Calculated properties

r2SCAN meta-GGA gives a Li atom occupying a Hf lattice site (Li_Hf) in monoclinic HfO2 (P2_1/c, no. 14) (spin magnetic moments of 1 and 0 μB in charge states 0 and -1, respectively) (remark: from an extrapolated curve; such barriers missed their lab check, and real ones can be far lower) a Marcus barrier height for electron trapping at the defect with charge 0 of 1.39 eV.
HISS gives a H–Fe defect pair (H_i–Fe_i) in diamond cubic Si (Fd-3m, no. 227) (spin state with total moment 3 μB for defect charge +2 and 2 μB for defect charge +1, metastable form of the defect at charge +2) (remark: a real capture probably passes through an excited state; such barriers missed their lab check, and real ones can be far lower) a Marcus barrier for valence-band hole capture by the +1 charge state of 0.00 eV.